DFT results

crystal, symmetry, system, experimental value, method, remark, result
InSbTe3, R3m, "sheet, 1 layer", -, PBEsol+D3(BJ), -, calculated band gap 0.2 eV
Zn5SSe2Te2, R3m, "(11-20) face, t_film = 4.1 Å", -, PBE, -, calculated smallest direct gap 2.444 eV
Ca2NF, R-3m, "(11-20) face, t_film = 7.1 Å", -, PBE, -, ionization potential 2.9 eV
bcc Hg, -, "(001) face, t_film = 5.7 Å", -, PBE, -, surface energy 0.1 J/m²
HfSnSSe3, P3m1, "neutral selenium-site vacancy (site 3 of 3), 24-atom cell, chemical potentials of the pure elements", -, PBE+D3(BJ), -, defect formation energy 3.7 eV
Ba3Zn3P2TeO14, P321, -, -, HSE06@PBE, -, calculated band gap 4.7 eV
wurtzite SiC, -, "(11-20) face, 9.2 Å slab, dangling bonds saturated with H", -, r2SCAN, -, electron affinity 2.0 eV
MnCl3, P3212, "sheet, 1 layer", -, r²SCAN+rVV10, not the ground state, cleavage energy 0.2 J/m²
CdZn5STe5, P3m1, "substitutional indium impurity at the cadmium site, sublattice concentration 1/4", -, r2SCAN, -, lattice constant a 4.285 Å; lattice constant c 21.31 Å; mean distance from the doped site to its 4 nearest neighbours 2.871 Å; change in volume per atom 0.572 %
InAs, -, "thin film exposing the (10-10) face, ≈8 Å thick, As → Sb substitution at the outermost As sites", -, PBE, -, calculated smallest direct gap 0.275 eV
ZrO2, -, "thin film exposing the (100) face, ≈9 Å thick, Zr → Hf substitution at the outermost Zr sites", -, PBEsol, -, mean distance to the nearest neighbour 2.046 Å; height between the outermost atoms 7.287 Å; distance from a replaced site to the nearest atom of the rest of the film 1.995 Å
TiZnGa2, P4/mmm, "neutral titanium-site vacancy, 32-site supercell", -, PBE, -, density of states within about 0.4 eV of the Fermi level 0.372 states/eV per atom
L10 CuNi, -, "substitutional palladium impurity at the nickel site, sublattice concentration 1/16", -, PBE, doubtful, density of states within about 0.4 eV of the Fermi level 1.087 states/eV per atom
ordered Sc0.6In0.4N, I4/mmm, "(110) face, t_film = 6.9 Å", -, r2SCAN, -, electron affinity 3.3 eV
MoSSe, P-3m1, "2D form, 1L nanosheet", -, revPBE, doubtful, ionization potential 5.1 eV
InP, -, -, bulk modulus = 73 GPa, PBEsol+D3, -, bulk modulus 70 GPa